At the RPBE level, gold impurity at the CSL Σ5 (210)[001] symmetric tilt boundary in fcc copper (one solute per 0.86 nm² of boundary area) (remark: only its sign in r2SCAN was checked against measurements) shows a Rice-Wang change in the work of separation per solute atom (negative if embrittling) (solute at its most stable site on either fracture surface) of -0.15 eV.